Computed values

Crystal; Case; Functional; Remark; Gibbs energy rise at 25 °C (between the two points that set ωB97M-V's barrier) [kJ/mol]
aqueous cleavage of the Si-P bond of Si(OH)3-PH2 (a cluster model of phosphorus-doped silicon) by F⁻; plus 3 explicit H2O, etchant conc. 1 M, proceeding associatively; B3LYP-D4/C-PCM; this method missed its lab check; 48.4
aqueous-phase scission of the germanium–silicon bond in Ge(SiH3)(OH)2-SiH3 (a molecular model for SiGe) by HF; +1 explicit H2O, [etchant] = 1 M, direct attack, no adduct formed; B3LYP-D4/C-PCM; "this method missed its lab check; ωB97M-V's barriers for Ge and SiGe are far above those from measured etch rates"; 191.0
aqueous cleavage of the Zn-O bond of Zn(OH)(H2O)2-OSn(OH)3 (a cluster model of an oxide of In, Ga, Zn or Sn, such as IGZO or ITO) by water; hydrolysis pathway, in pure water, 3 extra water molecules treated explicitly; B3LYP-D4/C-PCM; "this method missed its lab check; the metal has fewer neighbors than in many solids, so may react far more easily than its film; the metal may hold too few waters; ωB97M-V's barriers on metals are below measured ones; forms with a further bridge, which can be much lower, were left out"; 36.8
aqueous cleavage of the Si-Si bond of SiF3-SiH2CH3 (a cluster model of carbon-doped silicon) by water; microsolvated by 3 additional waters, in pure water, associative channel; B3LYP-D4/C-PCM; "this method missed its lab check; a lower path may exist"; 150.7
Zn-O bond cleavage in Zn(OH)(H2O)2-OSn(OH)3 (a cluster model for In, Ga, Zn or Sn oxides such as IGZO or ITO) by OH⁻ in aqueous solution; 1 M etchant, +3 explicit H2O, hydrolytic cleavage; B3LYP-D4/C-PCM; "this method missed its lab check; the metal has fewer neighbors than in many solids, so may react far more easily than its film; the metal may hold too few waters; ωB97M-V's barriers on metals are below measured ones; forms with a further bridge, which can be much lower, were left out"; 45.8
aqueous oxidation of the Ge-Ge bond of GeH3-GeH3 (a cluster model of germanium) by peracetic acid with HF; one-step oxidation mechanism, with 3 additional explicit waters, etchant as a preformed complex at 1 M; B3LYP-D4/C-PCM; "this method missed its lab check; B3LYP-D4 and ωB97M-V disagree, so the saddle may be misplaced; ωB97M-V's barriers for Ge and SiGe are far above those from measured etch rates"; 123.9
the aqueous cleavage of the Ta-O bond of TaO(OH)2-OTaO(OH)2 (a cluster model of Ta2O5) by two HF; 3 further explicit waters, etchant at 1 mol/L, its parts already together, a path on which the metal first binds the new group; B3LYP-D4/C-PCM; "this method missed its lab check; rough, as its top isn't a saddle; the metal has fewer neighbors than in many solids, so may react far more easily than its film; the metal may hold too few waters; ωB97M-V's barriers on metals are below measured ones; forms with a further bridge, which can be much lower, were left out"; 62.0
H2F3⁻ pathway for Si–O cleavage of the SiO_xN_y model cluster Si(NH2)(OH)2-OSiH3 in water; plus 3 explicit H2O, etchant conc. 1 M, proceeding associatively; B3LYP-D4/C-PCM; "this method missed its lab check; probably overstates the barrier, as another protonated group would leave first"; 50.3
Ge-H bond cleavage of cluster Ge(GeH3)3-H (Ge model) by H2O(aq) helped by NH3; 1 M etchant, +3 explicit H2O, direct reaction, no adduct formed; B3LYP-D4/C-PCM; "this method missed its lab check; ωB97M-V's barriers for Ge and SiGe are far above those from measured etch rates"; 144.3
Si–O bond cleavage in SiF3-OSi(OH)3 (a cluster model of SiO2) by OH⁻ in aqueous solution; 1 M etchant, no further explicit water, associative path; B3LYP-D4/C-PCM; "this method missed its lab check; with so few waters the barrier may be far off"; 86.3
Mo–O bond cleavage in MoO2(OH)-OMoO2OH (a cluster model of MoO3) by HF2⁻ in aqueous solution; 6 additional explicit water molecules, 1 M etchant, pathway in which the metal first binds the incoming group; B3LYP-D4/C-PCM; "this method missed its lab check; the metal has fewer neighbors than in many solids, so may react far more easily than its film; the metal may hold too few waters; ωB97M-V's barriers on metals are below measured ones; forms with a further bridge, which can be much lower, were left out"; 43.7
Si–N bond-breaking reaction between H3PO4 and SiF3-NHSi(NH2)3 (silicon nitride in the cluster approximation) under aqueous conditions; plus 3 explicit H2O, etchant conc. 1 M, proceeding associatively; B3LYP-D4/C-PCM; "this method missed its lab check; ωB97M-V's Si-N barriers are far below those from measured etch rates"; 33.6
oxidation of the Si–Ge bond in SiGe (modeled as a SiH(GeH3)(OH)-GeH3 cluster) by H2O2 together with F⁻ in aqueous solution; 1 mol dm⁻³ preassociated etchant, 3 further water molecules treated explicitly, oxidation in more than one elementary step; B3LYP-D4/C-PCM; "this method missed its lab check; ωB97M-V's barriers for Ge and SiGe are far above those from measured etch rates"; 63.0
Si–N bond cleavage in Si(NH2)3-NHBH2 (a cluster model of SiBN) by HF2⁻ in aqueous solution; plus 3 explicit H2O, etchant conc. 1 M, proceeding associatively; B3LYP-D4/C-PCM; "this method missed its lab check; probably overstates the barrier, as another protonated group would leave first; ωB97M-V's Si-N barriers are far below those from measured etch rates"; 81.1
the aqueous cleavage of the Si-N bond of Si(OH)3-NHSi(NH2)3 (a cluster model of silicon nitride) by F⁻; 3 further explicit waters, etchant at 1 mol/L, associative path; B3LYP-D4/C-PCM; "this method missed its lab check; ωB97M-V's Si-N barriers are far below those from measured etch rates"; 84.1
combined attack of HF and H3O⁺ on a SiF3-NHCH3 cluster representing SiCN with Si–N bond rupture in aqueous medium; 3 additional explicit water molecules, 1 M preassociated etchant, associative pathway; B3LYP-D4/C-PCM; "this method missed its lab check; ωB97M-V's Si-N barriers are far below those from measured etch rates"; 79.2